{"formula": "ordered In0.125Al0.875N", "sg": "Cm, No. 8", "case": "neutral Al-site vacancy (site 3 of 5), 32-atom supercell", "xc": "r²SCAN+rVV10", "net μ_spin per cell [μB]": 3, "maximum local spin moment [μB]": 0.614}
{"formula": "LiNbO3-type ZnSnO3", "case": "Na substitutional on Sn, site fraction 1/8", "xc": "r²SCAN", "net μ_spin per cell [μB]": 3, "maximum local spin moment [μB]": 0.232}
{"formula": "strontium magnesium nitride (SrMg2N2)", "sg": "P4mm, No. 99", "case": "Cu substitutional on Mg, x_Cu = 8.33%", "xc": "PBEsol+D3(BJ)", "net μ_spin per cell [μB]": 1, "maximum local spin moment [μB]": 0.217}
{"formula": "SbTe", "sg": "P-3m1, No. 164", "case": "Fe substitutional on Sb (site 2 of 3), site fraction 1/24", "xc": "rVV10", "remark": "doubtful: the moment doesn't fit the electron count, so bands are partly filled on this k-mesh", "net μ_spin per cell [μB]": 3.748, "maximum local spin moment [μB]": 3.179}
{"formula": "Y2CI2", "sg": "R-3m, No. 166", "case": "neutral C-site vacancy, 35-atom supercell", "xc": "DFT-LDA", "remark": "doubtful", "net μ_spin per cell [μB]": 0.000}
{"formula": "Ir2CoNi intermetallic", "sg": "I4/mmm, No. 139", "case": "Zn substitutional on Co, x_Zn = 20%", "xc": "rev-vdW-DF2", "remark": "doubtful", "net μ_spin per cell [μB]": 1.018}
{"formula": "GaSF", "case": "Cd substitutional on Ga in a sheet, site fraction 1/12", "xc": "GGA-PBEsol", "remark": "doubtful: the moment doesn't fit the electron count, so bands are partly filled on this k-mesh", "net μ_spin per cell [μB]": 0.500, "maximum local spin moment [μB]": 0.090}
{"formula": "MgSc2SnN4", "sg": "Pmm2", "case": "neutral Sn vacancy, 32-atom cell", "xc": "r²SCAN", "remark": "doubtful: the moment doesn't fit the electron count, so bands are partly filled on this k-mesh", "net μ_spin per cell [μB]": 3.862, "maximum local spin moment [μB]": 1.108}
{"formula": "Ca2CrTaO6", "sg": "C2/m", "case": "Ti substituting for Cr, 1 in 4", "xc": "r²SCAN", "remark": "not the ground state; doubtful: the moment doesn't fit the electron count, so bands are partly filled on this k-mesh", "net μ_spin per cell [μB]": 9.778, "maximum local spin moment [μB]": 2.529}
{"formula": "AuAsO4", "sg": "I-4", "case": "neutral As vacancy, 48-atom cell", "xc": "Hartree-Fock", "net μ_spin per cell [μB]": 5, "maximum local spin moment [μB]": 1.210}
{"formula": "titanium iron arsenide (Ti2Fe3As2)", "sg": "R3m, No. 160", "case": "Y substitutional on Ti (13-fold site), x_Y = 25%", "xc": "r²SCAN+rVV10", "remark": "doubtful: the moment doesn't fit the electron count, so bands are partly filled on this k-mesh", "net μ_spin per cell [μB]": 8.544, "maximum local spin moment [μB]": 2.637}
{"formula": "layered LiNbO2", "case": "Cd substitutional on Nb, site fraction 1/8", "xc": "SCAN+rVV10", "remark": "doubtful: the moment doesn't fit the electron count, so bands are partly filled on this k-mesh", "net μ_spin per cell [μB]": 1.319, "maximum local spin moment [μB]": 0.258}
{"formula": "calcium lanthanum cobalt oxide (CaLa2CoO6)", "sg": "R-3, No. 148", "case": "neutral La-site vacancy, 30-atom supercell", "xc": "r²SCAN", "net μ_spin per cell [μB]": 6}
{"formula": "MgCd5Se2Te4", "sg": "P3m1, No. 156", "case": "neutral Cd-site vacancy (site 5 of 5), 36-atom supercell", "xc": "r²SCAN+D3(BJ)-ATM", "remark": "doubtful: the moment doesn't fit the electron count, so bands are partly filled on this k-mesh", "net μ_spin per cell [μB]": 1.175, "maximum local spin moment [μB]": 0.205}
{"formula": "HgZn2SeTe2", "sg": "P3m1, No. 156", "case": "Au substitutional on Zn (site 2 of 4), site fraction 1/12", "xc": "HSE", "remark": "doubtful", "net μ_spin per cell [μB]": 0.000, "maximum local spin moment [μB]": 0.000}
{"formula": "thallium zirconium bromide (Tl2ZrBr6)", "sg": "R-3, No. 148", "case": "Cd substitutional on Tl, site fraction 1/8", "xc": "PBEsol+SOC", "net μ_spin per cell [μB]": 0.994, "maximum local spin moment [μB]": 0.257, "largest magnitude of the atomic orbital moment μ_L [μB]": 0.003}